First-principles data

Compound	Space group	Method	Result
(011̄5)-oriented Al₃RhZr₂ surface	R3̄m	r2SCAN meta-GGA	E_surf 2.01 J/m²
PdSO₄	C2/c	r2SCAN+rVV10	bulk elastic modulus 34 GPa
(021)-oriented Au₃Mg₅Ba surface	Cmcm	r2SCAN meta-GGA	work function 3.34 eV
HgCuAgSiTe₄	I4̄	phonons at Γ and the response to a field (r2SCAN)	static relative permittivity supplied to AMSET 16.0; effective polar phonon frequency in energy units 10 meV